Computed values

Task: estimate the r²SCAN result for AgVF7 (C2/c).
Answer: ΔEf -2.29 eV per atom

Q: What does r²SCAN give for Mg2MnAs2 (P-3m1)?
A: The ΔEf is -0.57 eV per atom.

Task: estimate the r2SCAN+rVV10 result for SrSi2O2N2 (Cmc2_1).
Answer: ΔEf -2.32 eV per atom

Q: What does r²SCAN give for CsAlGeSi4 (P4_2/mmc)?
A: The ΔEf is -0.03 eV per atom.

Task: estimate the r2SCAN+rVV10 result for Hg3IBr5 (P31m).
Answer: ΔEf -0.48 eV per atom

Q: What does r²SCAN give for MgNb2N4 (Fd-3m)?
A: The ΔEf is -1.10 eV per atom.

Task: estimate the r2SCAN+rVV10 result for MgAs2Br2 (P-3m1).
Answer: ΔEf -1.00 eV per atom

Q: What does r²SCAN give for Li3Zr3N5 (R3m)?
A: The ΔEf is -1.46 eV per atom.